Computed values

When amorphous Te₅₂.₈As₂₂Se₁₃.₂Si₁₂ is calculated with HSE (remark: a learned potential made the glass), the calculated gap without tail states is 1.621 eV.
When amorphous Se₇₇Ge₂₃ is calculated with HSE (remark: a learned potential made the glass), the calculated gap without tail states is 2.368 eV.
When amorphous Ge30Si6Se64 is calculated with HSE (remark: a learned potential made the glass), the calculated gap without tail states is 2.226 eV.
We ran HSE on amorphous S₇₉Ge₂₁ (remark: a learned potential made the glass) and found that its calculated gap without tail states is 3.200 eV.